crystal & system & theory & remark & out-of-plane kinetic energy of the departing fragment at 20.04 fs [eV] & out-of-plane kinetic energy of the departing fragment at 44.04 fs [eV] & out-of-plane kinetic energy of the departing fragment at 71.81 fs [eV] & out-of-plane kinetic energy of the departing fragment at 101.64 fs [eV] & out-of-plane kinetic energy of the departing fragment at 139.95 fs [eV] & out-of-plane kinetic energy of the departing fragment at 179.47 fs [eV] \\
\hline
HfO2(-111) (monoclinic), bare then modified, O ⟶ 2 Br at 5.3 nm⁻² & recoil ejection of HfBr2 from the surface, 12.2 eV recoil of HfBr2 as a whole along the outward surface normal, 3 Hf-Br and 1 Hf-O bonds to the surface, Hf 2.07 Å below the highest atom, 1.31 nm² cell, 0 K, single trajectory, departing fragment = kicked atoms plus any ligands still attached, minus any atoms that broke away & r²SCAN molecular dynamics & may be off, as the trajectory didn't conserve energy well & 10.40 & 7.03 & 5.14 & 3.08 & 2.75 & 2.71 \\